Computed values

baddeleyite-type hafnium oxide, Rh at the Hf position, spin-polarized, total moment 1 μB at charge state -2 and 0 μB at charge state -3, not the lowest-energy structure but a metastable one at charge state -3 by DFT (r2SCAN) -> mass-weighted displacement ΔQ between charge states -2 and -3 7.47 amu^½ Å, largest single-atom relaxation between charge states -2 and -3 0.95 Å
diamond cubic silicon, defect pair of substitutional Se and H in an interstitial position, net magnetization 0 μB (q = +1), 1 μB (q = 0) by DFT (r2SCAN) (remark: depends on the cell's size) -> mass-weighted displacement ΔQ between charge states +1 and 0 0.57 amu^½ Å, largest single-atom relaxation between charge states +1 and 0 0.04 Å
α-alumina (#167), Ir at the Al position, net magnetization 1 μB (q = -1), 2 μB (q = -2) by HISS (remark: one charge is never the lowest (negative U); the spin is unsure) -> mass-weighted displacement ΔQ between charge states -1 and -2 3.00 amu^½ Å, largest single-atom relaxation between charge states -1 and -2 0.17 Å
InGaZnO₄ (IGZO) (#10), Hg at the Ga position, cation-ordered structure, total magnetic moment 0 μB for q = +1 and 1 μB for q = 0 by DD-r2SCAN -> mass-weighted displacement ΔQ between charge states +1 and 0 1.72 amu^½ Å, largest single-atom relaxation between charge states +1 and 0 0.14 Å
beta-silicon nitride (#176), Zr at the Si position, net magnetization 0 μB (q = 0), 1 μB (q = -1) by DD-r2SCAN -> mass-weighted displacement ΔQ between charge states 0 and -1 1.82 amu^½ Å, largest single-atom relaxation between charge states 0 and -1 0.15 Å
oxygen vacancy near the interface of germanium (001) with GeO₂, z = 4.9 Å into a-GeO₂ (z = 0 at interface 2), bonding neighbors: 2 Ge by hybrid DFT (HSE06) (remark: one site in one model; one charge is only metastable; this method missed its lab check; includes rebonding) -> mass-weighted displacement ΔQ between charge states 0 and -2 14.3 amu^½ Å
wurtzite zinc oxide, Pd at the Zn position, net magnetization 2 μB (q = +2), 3 μB (q = +1) by hybrid DFT (HSE06) -> mass-weighted displacement ΔQ between charge states +2 and +1 6.99 amu^½ Å, largest single-atom relaxation between charge states +2 and +1 0.89 Å
interstitial H defect in the near-interface region of a HfO₂/SiO₂/Si₀.₇₅Ge₀.₂₅(001) stack with the Si₀.₇₅Ge₀.₂₅ strained to match Si, 1.6 Å into the amorphous SiO2 from interface 1, the upper (001) face of Si0.75Ge0.25 against SiO2, bonded to 1 O at charge +1, bonded to 1 Si at charge -1 by hybrid DFT (HSE06) (remark: one site in one model; one charge is only metastable; a lower state of another sort isn't counted; its depth differs with its charge; this method missed its lab check; includes rebonding) -> mass-weighted displacement ΔQ between charge states +1 and 0 3.6 amu^½ Å
α-quartz silica (#154), O-site vacancy, net magnetization 0 μB (q = +2), 1 μB (q = +1) by DFT (r2SCAN) (remark: one charge is never the lowest (negative U)) -> mass-weighted displacement ΔQ between charge states +2 and +1 4.01 amu^½ Å, largest single-atom relaxation between charge states +2 and +1 0.63 Å
4H-silicon carbide, defect pair of a C-site vacancy and a Si-site vacancy, on the hexagonal site of Si and the quasi-cubic site of C, magnetic moment 2 μB at charge 0 and 1 μB at charge -1, metastable configuration at charge -1 by HISS (remark: the spin is unsure) -> mass-weighted displacement ΔQ between charge states 0 and -1 0.92 amu^½ Å, largest single-atom relaxation between charge states 0 and -1 0.07 Å
V_O near the SiO₂/4H-SiC(112̄0) interface, z = 4.7 Å into a-SiO₂ (z = 0 at interface 2), bonding neighbors: 2 Si by hybrid DFT (HSE06) (remark: one site in one model; not converged with the cell's size; this method missed its lab check; includes rebonding) -> mass-weighted displacement ΔQ between charge states +2 and 0 17.4 amu^½ Å
hexagonal gallium nitride, N on the Ga site, spin-polarized, total moment 0 μB at charge state +2 and 1 μB at charge state +1, not the lowest-energy structure but a metastable one at charge state +1 by HISS -> mass-weighted displacement ΔQ between charge states +2 and +1 3.62 amu^½ Å, largest single-atom relaxation between charge states +2 and +1 0.34 Å
β-Ga2O3 (C2/m), interstitial C, net spin 1 μB at charge +3 and 0 μB at charge +2, in a metastable form at charge +3 by HISS (remark: one charge is never the lowest (negative U)) -> mass-weighted displacement ΔQ between charge states +3 and +2 5.96 amu^½ Å, largest single-atom relaxation between charge states +3 and +2 0.78 Å
zinc-blende Si₀.₅Ge₀.₅, B in an interstitial position, ordered-alloy cell, spin magnetization 0 μB with defect charge +1 and 1 μB with defect charge 0, defect charge +1 taken in a metastable atomic arrangement by DD-r2SCAN (remark: one charge is never the lowest (negative U)) -> mass-weighted displacement ΔQ between charge states +1 and 0 3.15 amu^½ Å, largest single-atom relaxation between charge states +1 and 0 0.35 Å
H_i near the interfaces of HfO₂ with a SiO₂ interlayer on Si(110), 2.3 Å into the amorphous HfO2 from interface 3, the second interface of SiO2 with HfO2, bonded to 1 O at charge +1, bonded to 3 Hf at charge -1 by hybrid DFT (HSE06) (remark: one site in one model; one charge is only metastable; this method missed its lab check; includes rebonding) -> mass-weighted displacement ΔQ between charge states 0 and -1 13.5 amu^½ Å
wurtzite AlN (P63mc), Be on Al's site next to a vacancy of Al, net spin 0 μB at charge 0 and 1 μB at charge -1 by hybrid DFT (HSE06) (remark: the spin is unsure; may be a broken-symmetry spin state) -> mass-weighted displacement ΔQ between charge states 0 and -1 1.24 amu^½ Å, largest single-atom relaxation between charge states 0 and -1 0.15 Å